W (110), bare, reaction [C8H17S]* + MoCl5 → Cl* + [C8H17S]MoCl4* at a full inhibitor layer of 1-octanethiol (bound by OctSH → C8H17S* + ½ H2; 6.1 per nm²), less one molecule per cell,, simulation cell cross-section 1.48 nm² / r²SCAN+rVV10 / reacting Mo···S separation at the transition state: 3.07 Å / reacting Mo···Cl separation at the transition state: 3.42 Å / reacting Cl···W separation at the transition state: 3.47 Å